Simulation summary

Within r2SCAN+rVV10, a free-standing (011)-oriented film of polar orthorhombic HfO2 (Pmn21, 5 cation layers thick) (indexed on a 3.4 × 5.1 × 3.8 Å cell, with 2 × (O replaced by NH) on each face per 43 Å² cell) (remark: not checked against measurements; it may have no barrier to the lower form; only metastable) is found to have a mean bond length of O bound to 3 cations (at the polarization's negative face) of 2.13 Å, a mean Bader charge of O bound to 3 cations (at the polarization's negative face) of -1.32 e, a mean bond length of O bound to 4 cations (at the polarization's negative face) of 2.16 Å and a mean Bader charge of O bound to 4 cations (at the polarization's negative face) of -1.33 e. an isolated slab with 6 metal-atom layers built from bulk ferroelectric Pca21 Hf0.5Zr0.5O2 in the (001) orientation (polar axis c, Hf and Zr in alternate planes, at +1.5% biaxial strain, bare, faces named by its polarization as cut) was studied in r2SCAN+rVV10 (remark: not checked against measurements; the film left that phase as it relaxed, and what it became depends on the search), where its mean bond length of O bound to 3 cations (at the polarization's positive face) equals 2.05 Å and its mean Bader charge of O bound to 3 cations (at the polarization's positive face) equals -1.28 e. a slab model of the antipolar orthorhombic Pbca ZrO2 (201) surface (free-standing, 8 cation layers) (indexed on a 10.1 × 5.3 × 5.1 Å cell, with 6 H2O taken up on each face per 75 Å² cell) was studied in r2SCAN+rVV10 (remark: not checked against measurements), where its mean bond length of O bound to 3 cations (at the surface) equals 2.11 Å, its mean Bader charge of O bound to 3 cations (at the surface) equals -1.31 e, its mean bond length of OH bound to 1 cation (at the surface) equals 2.05 Å, its mean Bader charge of OH bound to 1 cation (at the surface) equals -0.68 e, its mean bond length of OH bound to 2 cations (at the surface) equals 2.19 Å and its mean Bader charge of OH bound to 2 cations (at the surface) equals -0.70 e. Within r2SCAN+rVV10, a free-standing α-PbO2-type (Pbcn) TiO2(110) slab with 4 cation layers (indexed on a 4.5 × 5.5 × 4.9 Å cell, with 2 H2O taken up on each face per 35 Å² cell) (remark: not checked against measurements) is found to have a mean bond length of O bound to 3 cations (at the surface) of 1.97 Å, a mean Bader charge of O bound to 3 cations (at the surface) of -1.18 e, a mean bond length of OH bound to 1 cation (at the surface) of 1.84 Å, a mean Bader charge of OH bound to 1 cation (at the surface) of -0.53 e, a mean bond length of OH bound to 2 cations (at the surface) of 2.04 Å and a mean Bader charge of OH bound to 2 cations (at the surface) of -0.62 e.